{"formula": "BaMg2S3", "sg": "Immm, No. 71", "xc": "GAM", "remark": "doubtful: it includes the strain energy of another functional's geometry", "E_f [eV atom⁻¹]": -1.26}
{"formula": "ordered NbNiGe0.5Si0.5", "sg": "P4mm, No. 99", "case": "Ti_Nb center (next to 4 Ge, 4 Nb, 4 Ni and 1 Si), 1 in 8", "xc": "optB88-vdW", "mean density of states in a window of roughly ±0.4 eV centred on EF [states/eV per atom]": 0.739}